compound; case; functional; remark; result
a free-standing (001) film of 6 cation layers cut from monoclinic (P21/c) ZrO2; 2×1 cell, bare, doped with 1 La for Zr and 1 F for O per 54 Å² cell, dopants in the second cation layer; r²SCAN+rVV10; not checked against measurements; "La doping energy relative to hexagonal La2O3 and HF as reactants and monoclinic ZrO2 and H2O as products -1.157 eV per La; E_vac offset change vs. undoped film (dopant-side face − far face) 0.35 eV"
a free-standing (111) film of 6 cation layers cut from monoclinic (P21/c) Hf0.5Zr0.5O2; Hf and Zr in alternate planes, bare, doped with 1 La for Hf and 1 interstitial H per 49 Å² cell, dopants in the middle layers; LDA on r²SCAN+rVV10 geometries; not checked against measurements; "energy to dissolve hexagonal La2O3 along with H2O in the host and precipitate monoclinic HfO2 0.488 eV per La; absolute change in vacuum-level offset upon doping 0.05 eV"